Simulation summary

1. ZnS, H migration by the interstitial mechanism, zinc-blende, charge +1: RPA+ on HSE06's orbitals (remark: this method missed its lab check) energy barrier for migration in three dimensions 0.67 eV
2. magnesium monoxide, B interstitial migration, rock-salt, q=+3: RPA+ on r2SCAN's orbitals (remark: this method missed its lab check) energy barrier for migration in three dimensions 2.60 eV
3. ScAlN2 [Pmc21, No. 26], Sc vacancy migration, ion charge: 3, path: the easiest: HSE06 on a learned potential's paths migration energy ΔE_m 1.83 eV
4. gallium monoarsenide, Ni interstitial migration, zinc-blende, q=0: HSE06 hybrid DFT energy barrier for migration in three dimensions 0.43 eV